Computed values

Task: estimate the r2SCAN+rVV10 result for HfO₂ in the orthorhombic Pbcn structure with 6.25% Al on the cation sublattice and 1.56% charge-compensating vacancies on the O sublattice (+1% biaxial strain relative to the polar phase's (111) plane, lowest-energy orientation for this phase, one Hf₃₀Al₂O₆₃ SQS cell).
Answer: cell volume normalised by the number of cation sites 34.88 Å3 and mean in-plane stress (tensile positive) 0.6 GPa

Task: estimate the r2SCAN+rVV10 result for wurtzite AlN with Y on 8.33% of the cation sites, with the dopants filling whole columns along c (stress-free, Al44Y4N48 cell, lowest unconstrained path found for polarization reversal in 48 formula units).
Answer: transition-state cell volume normalised by the number of cation sites 22.25 Å3, transition-state c/a ratio 1.625 and theoretical band gap E_g (at the transition state) 4.0 eV

Task: estimate the r2SCAN+rVV10 result for tetragonal (P42/nmc) Hf₀.₅Zr₀.₅O₂ with uncompensated O vacancies on 1.56% of the O sites (0% biaxial strain relative to the polar phase's (001) plane, lowest-energy orientation for this phase, one Hf₁₆Zr₁₆O₆₃ SQS cell).
Answer: cell volume normalised by the number of cation sites 33.46 Å3 and mean in-plane stress (tensile positive) 1.1 GPa

Task: estimate the r2SCAN+rVV10 result for wurtzite GaN with substitutional Mg on 6.25% of cations, charge-compensated by N vacancies on 2.08% of the N sublattice (unstressed, one Ga₄₅Mg₃N₄₇ SQS, +P to −P along the lowest unconstrained path located, 48 f.u. switched).
Answer: transition-state cell volume normalised by the number of cation sites 23.49 Å3, transition-state c/a ratio 1.640 and theoretical band gap E_g (at the transition state) 1.2 eV

Q: What does r2SCAN+rVV10 give for polar orthorhombic (Pca21) ZrO2 with Ti on 6.25% of the cation sites ((001) film at 0% biaxial strain, one quasi-random Zr30Ti2O64 cell)?
A: The cell volume normalised by the number of cation sites is 33.62 Å3, the mean polar displacement of the anions from their fluorite sites is 0.279 Å and the mean in-plane stress (tensile positive) is 0.0 GPa.

Task: estimate the r2SCAN+rVV10 result for the polar o-phase of HfO₂ (Pca2₁) ((101) film, ε_xx = ε_yy = 0%).
Answer: cell volume normalised by the number of cation sites 33.10 Å3, mean polar displacement of the anions from their fluorite sites 0.286 Å and mean in-plane stress (tensile positive) 0.0 GPa

Q: What does r2SCAN+rVV10 give for wurtzite ZnO with Hf on 4.17% of the cation sites and compensating vacancies on 4.17% of the cation sites (stress-free, one quasi-random Zn44Hf2O48 cell)?
A: The cell volume normalised by the number of cation sites is 23.43 Å3, the c-to-a ratio is 1.580 and the average internal parameter u is 0.3878.

Task: estimate the r2SCAN+rVV10 result for Hf-doped wurtzite GaN with Hf on 6.25% of cation sites and charge-compensating vacancies on 2.08% of cation sites (unstressed, one Ga₄₄Hf₃N₄₈ SQS, +P to −P along the lowest unconstrained path located, 48 f.u. switched).
Answer: transition-state cell volume normalised by the number of cation sites 23.57 Å3, transition-state c/a ratio 1.633 and theoretical band gap E_g (at the transition state) 1.4 eV

Task: estimate the r2SCAN+rVV10 result for wurtzite-structure GaN with 16.7% of its cation sites occupied by Lu ((0001) thin film, in-plane biaxial strain +2%, one Ga₄₀Lu₈N₄₈ quasirandom supercell, homogeneous ferroelectric switching along the path through the planar h-BN-like configuration).
Answer: transition-state cell volume normalised by the number of cation sites 23.28 Å3, transition-state c/a ratio 1.455 and theoretical band gap E_g (at the transition state) 1.8 eV

Task: estimate the r2SCAN+rVV10 result for wurtzite-structure Zn₀.₆₇Mg₀.₃₃O with 4.17% of its cation sites occupied by Ca (zero stress, one Zn₃₀Mg₁₆Ca₂O₄₈ special quasirandom structure (SQS)).
Answer: cell volume normalised by the number of cation sites 23.79 Å3, c-to-a ratio 1.581 and average internal parameter u 0.3855

Q: What does r2SCAN+rVV10 give for wurtzite GaN with Sc on 33.3% of the cation sites ((0001) film at +3% biaxial strain, one quasi-random Ga32Sc16N48 cell, uniform polarization reversal through the layered hexagonal structure)?
A: The transition-state cell volume normalised by the number of cation sites is 23.14 Å3, the transition-state c/a ratio is 1.362 and the theoretical band gap E_g (at the transition state) is 2.2 eV.

Q: What does r2SCAN+rVV10 give for wurtzite GaN with B on 4.17% of the cation sites (stress-free, one quasi-random Ga46B2N48 cell, uniform polarization reversal through the layered hexagonal structure)?
A: The transition-state cell volume normalised by the number of cation sites is 22.18 Å3, the transition-state c/a ratio is 1.490 and the theoretical band gap E_g (at the transition state) is 2.1 eV.

Task: estimate the r2SCAN+rVV10 result for Ce-substituted Pca2₁ Hf₀.₅Zr₀.₅O₂, 6.25% of cation sites (0% biaxial strain relative to the polar phase's (001) plane, lowest-energy orientation for this phase, one Hf₁₅Zr₁₅Ce₂O₆₄ SQS cell).
Answer: cell volume normalised by the number of cation sites 33.99 Å3 and mean in-plane stress (tensile positive) 0.0 GPa

Q: What does r2SCAN+rVV10 give for sphalerite-structure Al₀.₆₇Sc₀.₃₃N:In (16.7 at.% of cations) (zero stress, one Al₂₄Sc₁₆In₈N₄₈ special quasirandom structure (SQS))?
A: The cell volume normalised by the number of cation sites is 24.81 Å3.

Q: What does r2SCAN+rVV10 give for Sr-doped monoclinic Hf₀.₅Zr₀.₅O₂ (P21/c) with Sr on 3.12% of cation sites and charge-compensating vacancies on 1.56% of O sites (-1% biaxial strain relative to the polar phase's (111) plane, lowest-energy orientation for this phase, one Zr₁₆Hf₁₅SrO₆₃ SQS cell) (remark: the monoclinic phase is strongly distorted)?
A: The cell volume normalised by the number of cation sites is 34.97 Å3 and the mean in-plane stress (tensile positive) is 0.0 GPa.

Task: estimate the r2SCAN+rVV10 result for antipolar orthorhombic (Pbca) Hf₀.₅Zr₀.₅O₂ doped with 6.25 cat.% Yb, charge-compensated by oxygen vacancies on 1.56% of the O sites (zero stress, one Hf₁₅Zr₁₅Yb₂O₆₃ special quasirandom structure (SQS)).
Answer: cell volume normalised by the number of cation sites 33.56 Å3

Task: estimate the r2SCAN+rVV10 result for ZrO₂:Ca (Pca2₁, 9.38% cation-site substitution, 4.69% of O sites vacant for charge balance) (unstressed, one Zr₂₉Ca₃O₆₁ SQS, +P to −P along the lowest unconstrained path located, 32 f.u. switched) (remark: the polar phase is strongly distorted).
Answer: transition-state cell volume normalised by the number of cation sites 34.47 Å3 and theoretical band gap E_g (at the transition state) 4.0 eV

Task: estimate the r2SCAN+rVV10 result for ZrO₂:La (Pca2₁, 6.25% cation-site substitution, 1.56% of O sites vacant for charge balance) ((111) growth plane, -1% biaxial strain, disorder represented by a single quasi-random Zr₃₀La₂O₆₃ supercell).
Answer: cell volume normalised by the number of cation sites 34.22 Å3, mean polar displacement of the anions from their fluorite sites 0.281 Å and mean in-plane stress (tensile positive) -3.4 GPa

Task: estimate the r2SCAN+rVV10 result for tetragonal (P42/nmc) Hf0.5Zr0.5O2 (clamped to the polar phase's (001) plane at +1% biaxial strain, in its own lowest orientation, one quasi-random Hf16Zr16O64 cell).
Answer: cell volume normalised by the number of cation sites 34.02 Å3 and mean in-plane stress (tensile positive) 4.8 GPa

Q: What does r2SCAN+rVV10 give for polar orthorhombic (Pca21) HfO₂ with Sc on 3.12% of the cation sites and Ta on 3.12% of the cation sites (unstressed, one Hf₃₀ScTaO₆₄ SQS, +P to −P along the lowest unconstrained path located, 32 f.u. switched)?
A: The transition-state cell volume normalised by the number of cation sites is 32.76 Å3 and the theoretical band gap E_g (at the transition state) is 4.3 eV.

Task: estimate the r2SCAN+rVV10 result for wurtzite GaN with Zn on 12.5% of the cation sites and Si on 12.5% of the cation sites (stress-free, one quasi-random Ga36Zn6Si6N48 cell, uniform polarization reversal through the layered hexagonal structure).
Answer: transition-state cell volume normalised by the number of cation sites 21.67 Å3, transition-state c/a ratio 1.411 and theoretical band gap E_g (at the transition state) 1.4 eV

Q: What does r2SCAN+rVV10 give for antipolar orthorhombic (Pbca) HfO2 with Te on 12.5% of the cation sites (stress-free, one quasi-random Hf28Te4O64 cell)?
A: The cell volume normalised by the number of cation sites is 33.65 Å3.

Task: estimate the r2SCAN+rVV10 result for lithium and gallium co-doped zinc blende ZnO, 8.33 at.% Li and 8.33 at.% Ga on the cation sublattice (zero stress, one Zn₄₀Li₄Ga₄O₄₈ special quasirandom structure (SQS)).
Answer: cell volume normalised by the number of cation sites 23.08 Å3

Task: estimate the r2SCAN+rVV10 result for rock salt AlN with compensating vacancies on 2.08% of the cation sites and compensating vacancies on 2.08% of the N sites (fully relaxed Al₄₇N₄₇ supercell).
Answer: cell volume normalised by the number of cation sites 16.49 Å3